crystal  symmetry  case  method  remark  result
a-Al$_2$O$_3$ slab with 7.2 surface OH per nm²  -  reaction Ru(tmm)(CO)3 → Ru(tmm)(CO)2* + CO (Ru(tmm)(CO)3 = tricarbonyl(trimethylenemethane)ruthenium) at a full inhibitor layer of acetic acid (bound by AcOH + OH* → C2H3O2* + H2O; 5.4 per nm²), 1.11 nm² surface unit cell, gas-phase pressure of 10 Pa  transition-state theory on optB88-vdW//r2SCAN+rVV10  not checked against measurements; a higher saddle may lie on the way; a surface atom is drawn up, over an unknown barrier; an unconfirmed saddle; one patch of a glass that a learned potential made; the reference layer relaxed to a lower form; the slab has a lower form; with estimated vibrations  log10(r$_{net}$ / s⁻¹) per site at 150 °C, competing reactions neglected -28.3; log10(r$_{net}$ / s⁻¹) per site at 250 °C, competing reactions neglected -22.9; log10(r$_{net}$ / s⁻¹) per site at 350 °C, competing reactions neglected -19.3
gaseous CHI  -  name: iodomethylene  PBE0-D3(BJ)//ωB97X-D3(BJ)  a ground state's spin is unsure  E(triplet) − E(singlet) -0.13 eV
Pca2₁ ZrO$_2$ with 6.25% Ti on the cation sites  -  (111)-oriented film at +2% epitaxial strain, biaxial, one Zr$_{30}$Ti$_2$O$_{64}$ special quasirandom structure, uniform switching in which polar layers become spacers and vice versa  r2SCAN meta-GGA  not checked against measurements  ΔE$_{sw}$ (switching barrier) 17.0 meV per formula unit; energy of the polarization-reversed state with respect to the starting state, for a fixed dopant arrangement 0.0 meV per formula unit; half of the polarisation reversal 2P_s along the c-axis 39.2 μC/cm²
gas-phase reaction TaBr5 + H2S → TaBr4(SH) + HBr  -  -  transition-state theory on r2SCAN-D4//PBE0-D3(BJ)  not checked against measurements; the saddle lies below the separated products; the barrier from the reactants' complex may be much higher  common logarithm of the pseudo-unimolecular rate constant in s⁻¹ at 200 °C with the co-reactant at 100 Pa 0.2; common logarithm of the pseudo-unimolecular rate constant in s⁻¹ at 300 °C with the co-reactant at 100 Pa 0.6; common logarithm of the pseudo-unimolecular rate constant in s⁻¹ at 400 °C with the co-reactant at 100 Pa 0.8
α-cristobalite SiO$_2$(101) with single silanols (one OH per surface Si) at 4.9 per nm²  -  reaction O-Hf(NEtMe)3* + H2O + H2O → O-Hf(NEtMe)2(OH)* + HNEtMe + H2O (co-reactant's ligand exchange; following O-H* + Hf(NEtMe)4 → O-Hf(NEtMe)3* + HNEtMe; the grafted Hf is bonded to one O and one OH of the surface), slab model with a 1.63 nm² lateral cell  RPBE//r2SCAN+rVV10  r2SCAN+rVV10 missed its lab check on barriers  surface reaction barrier from the adsorbed reactant, E$_{act}$ 0.62 eV; apparent barrier referenced to separated reactants 0.11 eV; barrier for the back reaction of the adsorbed products 0.67 eV; energetic span of the reaction path, desorption included (largest rise from any state to a later one) 0.62 eV
the aqueous reaction CH3COOH + SiF2(OSiH3)2 → SiF2(OSiH3)(OC(O)(CH3)) + SiH3(OH)  -  undissociated molecules at 1 mol/L in pure water, no explicit solvent  PBE0-D3(BJ)/SMD//B3LYP-D4  checked against only a few measurements  Gibbs free energy of reaction at 25 °C 42.8 kJ mol⁻¹
monoclinic InGaZnO$_4$ (IGZO)  P2/m, #10  V$_\text{Ga}$–Sn$_\text{In}$ pair, Ga and Zn ordered in rows, charge -1, spin 1/2, on the In site with 6 O at a mean 2.19 Å, about C1 symmetry, nucleus: O with 2 Ga at 1.90 to 1.91 Å and 1 Zn at 1.99 Å, 2.59 Å from the atom with the most spin  DD-PBE0 on HSE06 geometries  -  ¹⁷O Fermi contact term -7.01 MHz; anisotropic ¹⁷O hyperfine coupling constant b (A∥ = a + 2b) -6.64 MHz; ¹⁷O quadrupole coupling constant 4.89 MHz; Voronoi atomic spin population ρ 0.034 electrons
β-silicon nitride  -  Na$_\text{Si}$ defect, [defect] = 1×10²⁰ cm⁻³, q = -3, ignoring scattering from mobile carriers  PBEsol (partly with r2SCAN force constants) + T-matrix and Boltzmann transport  the same calculation in r2SCAN missed its lab check on dopants that give free carriers; the defect's scattering is probably a little low; this method makes the pure crystal's conductivity far too high  avg. phonon-defect relaxation rate 1/τ$_{def}$ (f = 2 THz) 8.7 ns⁻¹; avg. phonon-defect relaxation rate 1/τ$_{def}$ (f = 3 THz) 140 ns⁻¹; avg. phonon-defect relaxation rate 1/τ$_{def}$ (f = 4 THz) 170 ns⁻¹; avg. phonon-defect relaxation rate 1/τ$_{def}$ (f = 6 THz) 290 ns⁻¹; avg. phonon-defect relaxation rate 1/τ$_{def}$ (f = 8 THz) 220 ns⁻¹; avg. phonon-defect relaxation rate 1/τ$_{def}$ (f = 12 THz) 170 ns⁻¹
Ir  Fm-3m  Ta on Ir's site at the coherent twin boundary on (111)  r2SCAN meta-GGA  -  QTAIM charge of Ta in the site adjacent to the fault plane 1.75 e; d$_{NN}$(Ta), site closest to fault plane 2.712 angstrom; Q$_{Bader}$(Ta), far from the fault 1.76 e; d$_{NN}$(Ta) far from the fault 2.712 angstrom; relaxation volume far from the fault 2.8 Å^3
zinc-blende BP  F-43m  Zn on B's site  r2SCAN meta-GGA  this charge state isn't settled  net atomic charge of Zn from Bader analysis, defect charge state 0 0.47 e
pair of neutral He and V atoms in vacuum  -  energy: CM frame, scattering: classical, potential: repulsive part, state: lowest found  scalar-relativistic ωB97M-V  not checked against measurements  momentum-transfer cross section at 100 eV 1.23 Å²; momentum-transfer cross section at 300 eV 0.571 Å²; momentum-transfer cross section at 1000 eV 0.217 Å²; momentum-transfer cross section at 3000 eV 0.0698 Å²
tetragonal WSi$_2$ (tungsten disilicide)  I4/mmm, #139  in the C11b form  r2SCAN meta-GGA  -  Bader charge of Si (on the site beside 5 Si and 5 W) -0.03 e; Bader charge of W (on the site beside 10 Si) 0.06 e
the Si-terminated fluorite CoSi2(111) / 8.2 B atoms per nm² / Si-terminated fluorite CoSi2(111) junction  -  listed from the bottom up, close-packed rows parallel, the two leads twinned  r2SCAN meta-GGA  this method missed its lab check; an idealized interface; the parted faces rebuild  smallest work of separation among the possible fracture planes 2.98 J m⁻²
the gas-phase dissociative electron attachment e⁻ + Mn(EtCp)2 → Mn(EtCp) + EtCp⁻  -  -  r2SCAN-D4//ωB97X-D3(BJ)  not checked against measurements; a ground state's spin is unsure  thermochemical onset at 0 K 1.39 eV
the reaction Mo(PhEt)2* + O* → Mo(PhEt)* + cyclo[C(CH2CH3)(O)CHCHCHCHCH]* on Mo(110) precovered with 4.6 O per nm²  -  1.75 nm² cell, PhEt: ethylbenzene  harmonic transition-state theory on RPBE//rev-vdW-DF2  only an estimate, as no saddle converged; may be too fast, as any rise to the separated fragments isn't counted  log10(k$_f$/s⁻¹) at 200 °C, per site at unit coverages -1.3; log10(k$_f$/s⁻¹) at 300 °C, per site at unit coverages 1.1; log10(k$_f$/s⁻¹) at 400 °C, per site at unit coverages 2.8
bare Ag(111)  -  ordered monolayer of the carboxylic acid C19H38O2 (R-COOH → RCOO* + ½ H2, R = octadecyl), 3.97 molecules per nm², 2 per cell  rev-vdW-DF2  this kind of calculation missed its lab check  monolayer height, measured from the uncoated surface's highest atom to the molecules' highest atom with H omitted 17.7 angstrom
8-formula-unit cell of α-PbO$_2$-phase TiO$_2$ containing 1 La and 1 Sb in place of Ti atoms  -  most stable of the configurations tested, unstressed, C2 space group  HSE06 on r2SCAN+rVV10 geometries  not checked against measurements; the α-PbO2-type cell is partly reconstructed; the α-PbO2-type cell's phonons weren't tested  theoretical E$_{gap}$ 4.01 eV
monoclinic hafnia  P2$_1$/c, #14  Cu$_\text{Hf}$ defect, charge 0, spin 1/2, about C1 symmetry, nucleus: O with 2 Hf at 2.06 to 2.09 Å and 1 O at 2.35 Å, with the most spin  PBEsol on HSE06 geometries  a lower, rearranged state exists  ¹⁷O Fermi contact term -24.5 MHz; anisotropic ¹⁷O hyperfine coupling constant b (A∥ = a + 2b) -93.0 MHz; ¹⁷O quadrupole coupling constant -9.59 MHz; Voronoi atomic spin population ρ 0.614 electrons
reaction Rh(acac)3(g) → Rh(s) + 27/4 C(s) + 3 CO2(g) + 21/4 CH4(g)  -  acac: acetylacetonate  RPBE//rev-vdW-DF2  this method missed its lab check, putting depositions too far uphill  reaction energy from total electronic energies -4.95 eV; thermodynamic driving force as ΔG of reaction at 200 °C, each gas at 1 bar -10.05 eV; thermodynamic driving force as ΔG of reaction at 300 °C, each gas at 1 bar -11.01 eV; thermodynamic driving force as ΔG of reaction at 400 °C, each gas at 1 bar -11.94 eV
bare RuAl(110)  -  C atom (bonded to 3 C, and to Ru of the surface) of intact adsorbed Ru(EtCp)2, coverage 1.00 per nm²  RPBE ΔSCF on r2SCAN+rVV10 geometries  its lab check passed, but had no case like this; partly dissociated, with a bond stretched by over 18%; at best metastable, as a reacted form is lower  C 1s core-level binding energy relative to E$_F$ (calibrated against one experimental peak) 284.35 eV
amorphous InGaZnO_x (In/Ga/Zn molar ratio 4/1/1)  -  O atom (bonded to 3 In at 2.06 to 2.09 Å) (the lower in coupling of 2 such), defect-free quenched configuration #1  r2SCAN with semicore states  such values missed their lab check; a learned potential made the glass  ¹⁷O quadrupolar coupling constant C_Q 3.37 MHz
bare MgO(100) surface  -  surface Mg atom (bonded to 5 O; 2.2 Å below the adsorbate-free surface's top heavy atom) beside intact adsorbed SiCl4, 0.71 nm⁻² coverage  HSE06 ΔSCF on r2SCAN+rVV10 geometries  its lab check passed, but had no case like this; its calibration, in a metal, may not carry over; a bond of the surface opens  BE(Mg 2p3/2) relative to E$_{vac}$ of the surface prior to adsorption (single-line experimental calibration) 53.65 eV
amorphous silicon oxycarbide with 9% C and no H (modelled as Si42C10O64)  -  reaction Si-C + H2 → Si-H + H-C of one molecule with one Si-C bond, at one 1.92 Å bond picked as typical, with the attacked Si bonded to 2 O and 2 C, and the leaving C to 4 Si at angles of 100°, 110° and 113° to the bond  PBE0-D3(BJ) on r2SCAN+rVV10 geometries  the glass is a bond-switching model  theoretical electronic gap of the cell at k = 0 before the gas molecule enters 6.71 eV; theoretical Γ-point band gap of the supercell in the pre-reaction complex 6.72 eV; theoretical transition-state band gap at Γ 5.81 eV; theoretical E$_g$ (supercell, Γ, product state) 6.59 eV
monoclinic Al1 Au1  P2$_1$/m, #11  V$_\text{Au}$ defect, the 2e Au site whose nearest neighbor is Al at 2.59 Å, cell with β = 92°  PBEsol + dilute-defect thermodynamics  not checked against measurements  low-T effective defect formation energy, E$_f$^eff, for the on-stoichiometry crystal 0.88 eV
fluorinated In$_2$O$_3$(111) surface of the bixbyite phase at a F coverage of 3.4 nm⁻²  -  ligand transfer F* + SiCl4 → Cl* + SiFCl3, which hands Cl to a top In atom (originally bonded to 3 O and 3 F), periodic surface cell, 1.78 nm² in area  r2SCAN+rVV10  -  Bader charge of the reacting In atom at the transition state 2.00 e; Bader charge of the reacting F atom at the transition state -0.89 e; Bader charge of the reacting Si atom at the transition state 3.05 e; Bader charge of the reacting Cl atom at the transition state -0.66 e
rutile TiO2  P42/mnm  Cu on Ti's site, charge 0, spin 3/2, about C1 symmetry, nucleus: Cu with 6 O at 1.96 to 1.99 Å, part of the defect and with the most spin  DD-PBE0 on HSE06 geometries  not checked against measurements; a lower, rearranged state exists  C$_Q$(⁶³Cu) -13.5 MHz
zinc-blende GeSi  F-43m  Sn on Ge's site, ordered model, neutral  HSE06 (partly with r2SCAN force constants) + T-matrix and Boltzmann transport  the same calculation in r2SCAN missed its lab check; the real, disordered material conducts heat much less well  defect concentration giving Δκ$_L$/κ$_L$,0 = −10% at 300 K 8.1e+18 cm^-3; defect concentration giving Δκ$_L$/κ$_L$,0 = −50% at 300 K 1.4e+20 cm^-3
gas-phase dissociative ionization e⁻ + Ti(OEt) → Ti⁺ + OEt + 2 e⁻  -  -  B2GP-PLYP-D3(BJ)//ωB97X-D3(BJ)  not checked against measurements; a ground state's spin is unsure; a structure keeps a stray imaginary mode  thermochemical onset at 0 K 10.65 eV
orthorhombic Nb1 P1 S1  Immm, #71  r2SCAN-optimized geometry with lattice parameters a < b < c  GGA-PBEsol  -  ⟨v$_F$⟩ 3.13 ×10⁵ m/s
pseudomorphic Ru on bare TiN(111), ending in Ti  -  3 monolayers  r2SCAN+rVV10  the slab's magnetism may be an artefact  work function Φ 4.58 eV; shortest distance between the first layer and substrate Ti atoms 2.71 angstrom; atoms-in-molecules (AIM) charge per atom of the first layer -0.66 e; magnitude of the Hirshfeld spin population N↑ − N↓ per atom in the top layer 0.00 μB; top-layer d-band center, ε$_d$ − E$_F$ -1.44 eV
B-niobium(V) oxide  -  Si$_\text{O}$ defect, 8f Wyckoff site, 2 Nb neighbours at a mean 1.94 Å, elemental reservoirs  HSE06 hybrid DFT  a lower state may be missing; an unsure finite-size correction; not checked against measurements  defect formation enthalpy with the Fermi energy at midgap -4.37 eV; defect charge state q (E$_F$ at midgap) 6 e; defect formation energy at the valence band maximum (q = +6) -16.89 eV
gas-phase reaction GaH2F → GaH + HF  -  -  transition-state theory on ωB97M(2)//PBE0-D3(BJ)  not checked against measurements  log10(k∞/s⁻¹) at 200 °C -12.8; log10(k∞/s⁻¹) at 300 °C -8.1; log10(k∞/s⁻¹) at 400 °C -4.9